Calculated properties

MoO₂(100) (P4₂/mnm) grown on ZnS(101̄0) (P6₃mc) [4H polytype]; r²SCAN+rVV10 (remark: this method failed a lab check: work of separation); work of separation W_sep 0.492 J/m²
Sb(0001) on CeO2(111) (fluorite structure); r²SCAN+rVV10 (remark: this method failed a lab check: a work of adhesion's change between two substrates); work of separation W_sep 0.330 J/m²; effective work of adhesion min(W_sep, 2γ_metal) 0.332 J/m²; equilibrium wetting angle θeq 83.9 °
F-43m GaAs(111)B on F-43m InP(111)A, fit 3; r²SCAN+rVV10; work of separation W_sep 2.03 J/m²; shortest film–substrate distance 2.42 angstrom; interface dipole (ID) 0.568 eV
HfN(100) (Fm3̄m) grown on NbIr(110) (P4/mmm); r²SCAN+rVV10; work of separation W_sep 3.45 J/m²; shortest film–substrate distance 2.49 angstrom; Φ(HfN) − Φ(NbIr) -2.07 eV